Simulation summary

compound  symmetry  system  theory  remark  result
ordered Hf₀.₂₅Zr₀.₃₇₅Ti₀.₃₇₅Si  Pmm2  -  optB88-vdW  -  DOS near EF (about ±0.4 eV) 0.509 states/eV per atom
Al₃AsSb₂  P4̄m2  -  PET-OMat-S (machine-learned potential)  -  lowest zone-centre optic mode frequency (negative when imaginary) 48.83 cm⁻¹
Cd2SSe  P-6m2  +2.4% biaxial strain in the (0001) plane  DFT-PBEsol  -  lowest zone-centre optic mode frequency (negative when imaginary) 51.40 cm⁻¹
Au (gold)  -  +4.5% biaxial strain in the (001) plane  DFT-PBE  doubtful  ΔE vs. the undeformed cell 4.763 meV/atom
TiWCu2  Pmm2  on the lattice of TiTaCu2  optB86b-vdW  -  DOS near EF (about ±0.2 eV) 0.839 states/eV per atom; mean Fermi speed 3.642 10⁵ m/s
ordered W₀.₅Mo₀.₅O₃  Imma  at 3 GPa  HSE06@PBE  -  calculated min. direct gap 1.815 eV
Hf₄N₇Zr₃  R3̄m  -  DFT-PBEsol  -  DOS near EF (about ±0.4 eV) 0.303 states/eV per atom
TiSiO₄ (titanium orthosilicate)  Cmmm  +0.8% biaxial strain in the (010) plane  PET-OMat-S (machine-learned potential)  -  average volume per atom 9.5 Å3/atom